compound; symmetry; case; method; remark; highest phonon wavenumber at q = 0 (without LO–TO splitting) [cm^-1]
Sc₂GeS; R3̄m, No. 166; -; PET-OMat-S (machine-learned potential); without LO-TO splitting; 278
ZnN6; P21/c; +0.75% uniaxial strain along [010]; rVV10; without LO-TO splitting; 2177
ZrRuFeSi; F4̄3m, No. 216; -; DFT (PBEsol); without LO-TO splitting; 277
Ca₃Sn₂O₇; Cmmm, No. 65; -; MACE-MPA-0 (machine-learned potential); without LO-TO splitting; 822
Cu₂AlBSe₄; I4̄, No. 82; uniaxial [001] strain of -3%; r2SCAN meta-GGA; without LO-TO splitting; 543
NaHfS2; R-3m; -; HSE06 hybrid DFT; without LO-TO splitting; 337
TiPtCoAl; F4̄3m, No. 216; -; HSE06 hybrid DFT; "not the ground state; without LO-TO splitting"; 306
antiperovskite Co₄N; -; uniaxial [111] strain of -2%; PET-OMat-S (machine-learned potential); without LO-TO splitting; 634